First-principles data

transition-state theory on r²SCAN+rVV10 (no better than guessing on published processes) predicts that the initial uptake of (cyclopentadienyl)tris(dimethylamido)hafnium after the inhibitor 2,2,6,6-tetramethyl-3,5-heptanedione (enol) (100 Pa; a full layer wherever it stays) on clean Ru(0001) surface versus an a-HfO2 surface with 6.7 OH groups per nm² (P_prec = 10 Pa) (remark: this method missed its lab check on sticking probabilities; first steps on ideal surfaces, not a film's selectivity; one patch of a glass that a learned potential made; this approach missed its lab check on selectivity; uptake on Ru(0001) is rough) has a log10 of the uptake rate on Ru(0001) over that on HfO2 (150 °C) of 28.5.